Co3 Fe6 Ni1 Pt2 (space group P4mm, tetragonal), Co-site Cu (14-fold site), 8.33% Cu / DFT (PBEsol) / density of states within about 0.4 eV of the Fermi energy 0.894 states/eV per atom / spin polarisation in the vicinity of the Fermi level -52.92 % / M$_{tot}$ per cell 89.55 μ_B / maximum site-projected spin moment 2.942 μ_B
Ni1 O4 Zn2 (space group Imma, orthorhombic), Zn-site Cu (6-fold site), 1 in 8 / r2SCAN meta-GGA / density of states within about 0.4 eV of the Fermi energy 0.336 states/eV per atom
Mo3B2 (space group P4/mbm), Ge substituting for Mo (6-fold site), 8.33% Ge / HSE06 hybrid DFT / density of states within about 0.4 eV of the Fermi energy 0.388 states/eV per atom
Pd1 Zn7 (space group Fm$\bar{3}$m, cubic), Zn-site Mg (next to 12 Zn), 1 in 28 / BEEF-vdW / density of states within about 0.4 eV of the Fermi energy 0.271 states/eV per atom
In4 Sc4 Y5 (space group P$\bar{1}$, triclinic), Sc-site Hf, 1 in 8 / mBEEF / density of states within about 0.4 eV of the Fermi energy 0.947 states/eV per atom
aluminum (Al) (space group P31m, trigonal), In at a substitutional site (site 1 of 4), 1 in 54 / DFT (PBEsol) (remark: doubtful) / density of states within about 0.4 eV of the Fermi energy 0.460 states/eV per atom
beta-molybdenum digermanide (space group I4/mmm, tetragonal) / HSE12s / density of states within about 0.4 eV of the Fermi energy 0.103 states/eV per atom
ZrTiPt2Si2 (space group Pmc21), Ni substituting for Pt (next to 2 Pt, 4 Si, 4 Ti and 2 Zr), 1 in 8 / HSE06 hybrid DFT (remark: doubtful: the average over energy may be far from the value at the Fermi level itself, and can even change the other way) / density of states within about 0.4 eV of the Fermi energy 0.186 states/eV per atom
Bi1 S2 Sc4 (space group P2$_1$/m, monoclinic), neutral Bi-on-Sc antisite defect (4-fold site), 28-atom cell / r2SCAN meta-GGA / density of states within about 0.4 eV of the Fermi energy 0.537 states/eV per atom
La1 Pd6 Y1 (space group P4/mmm, tetragonal), Y-site Zr, 1 in 4 / SOGGA / density of states within about 0.4 eV of the Fermi energy 0.400 states/eV per atom
C5 Si4 Ta1 (space group P3m1, trigonal), Ta-site Bi, 1 in 4 / GFN1-xTB (tight binding) / density of states within about 0.4 eV of the Fermi energy 0.195 states/eV per atom
TaMo2WSe8 (space group Pmm2) / rev-vdW-DF2 / density of states within about 0.4 eV of the Fermi energy 0.347 states/eV per atom / ΔH$_{mix}$ relative to TaW$_3$Se$_8$ (Pmm2) and TaMo$_3$Se$_8$ (Pmm2) -1.072 meV atom⁻¹